Simulation summary

* GeS2 in P42/nmc, +2% uniaxial strain along [001]: HSE06+D3 calculated energy band gap 2.40 eV [experiment: unstrained GeS2 (phase not stated): band gap = 3.4 eV]
* Au8Cr in I4/mmm, no. 139: PBEsol+DMFT calculated energy band gap 0.00 eV
* PdTa in P4/nmm, no. 129: hybrid DFT (HSE06) calculated energy band gap 0.00 eV
* F6MoPb in P312, no. 149: sX-LDA calculated energy band gap 2.13 eV
* AgInSe2 in P42/m, -0.5% uniaxial strain along [100]: DFT (PBEsol) calculated energy band gap 1.98 eV [experiment: unstrained AgInSe2 (chalcopyrite, I-42d): band gap = 1.24 eV (direct)]
* BCdH5 in C2/c, no. 15, -1% biaxial strain in the (001) plane: hybrid DFT (HSE06) calculated energy band gap 3.54 eV
* SnGeSe2 in Pm: HSE06@PBE calculated energy band gap 1.05 eV
* Au2Se3Si in Cc, no. 9: M05 calculated energy band gap 2.71 eV
* Y6AsP4Bi in C2/m, -0.8% uniaxial strain along [001]: hybrid DFT (HSE06) calculated energy band gap 0.00 eV
* NbWZr2S8 in P3m1: rVV10 calculated energy band gap 0.00 eV
* Ti3MoAl2 in P-3m1, -0.75% uniaxial strain along [0001]: hybrid DFT (HSE06) calculated energy band gap 0.00 eV
* Cr2TaNbC4 in Imma, Imma order with 62% unlike pairs: HISS (remark: not the ground state) calculated energy band gap 0.00 eV